DFT results

formula & space group & system & method & remark & result \\
\hline
β-Si3N4 & - & S-for-N substitution (SN) (site 1 of 2), site fraction 1/24 & DFT (PBEsol) & - & cell spin magnetic moment 1 μ_B; highest spin magnetic moment among all atomic sites 0.026 μ_B \\
Al5PSbAs3 & P1 & neutral Al-site vacancy (VAl) (next to 2 As and 2 Sb), 30-atom supercell & HSE06 hybrid DFT & doubtful & cell spin magnetic moment 1 μ_B \\
Al2O3 & R-3 & neutral Al-site vacancy (VAl) (site 1 of 3), 40-atom supercell & SCAN & - & cell spin magnetic moment 3 μ_B; highest spin magnetic moment among all atomic sites 0.323 μ_B \\
KYF2I2 & R3m & Te-for-I substitution (TeI) (6-fold site), site fraction 1/8 & PBE+D3(BJ) & doubtful: the moment doesn't fit the electron count, so bands are partly filled on this k-mesh & cell spin magnetic moment 0.556 μ_B; highest spin magnetic moment among all atomic sites 0.119 μ_B \\
Hf2ZrS5Se & P3m1 & I-for-Se substitution (ISe), site fraction 1/4 & r2SCAN meta-GGA & doubtful & cell spin magnetic moment 0.319 μ_B; highest spin magnetic moment among all atomic sites 0.036 μ_B \\
2H-WSSe & P63mc & Re substituting for W, 1 in 8 & DFT (PBE) & doubtful & cell spin magnetic moment 0.260 μ_B; highest spin magnetic moment among all atomic sites 0.110 μ_B \\
rocksalt PbSe & Fm-3m & neutral Pb self-interstitial (Pb_i), 32-atom supercell & DFT (PBEsol) & doubtful & cell spin magnetic moment 0.441 μ_B; highest spin magnetic moment among all atomic sites 0.025 μ_B \\
Sc5InN6 & P-3m1 & neutral Sc vacancy (site 1 of 3), 36-atom cell & r2SCAN meta-GGA & doubtful: the moment doesn't fit the electron count, so bands are partly filled on this k-mesh & cell spin magnetic moment 1.63 μ_B; highest spin magnetic moment among all atomic sites 0.177 μ_B \\